Task: estimate the DFT-PBEsol result for tetragonal InN₂Sc [P4̄m2] (+1.2% strain applied along the [001] axis).
Answer: mean atomic volume 15 Å³ per atom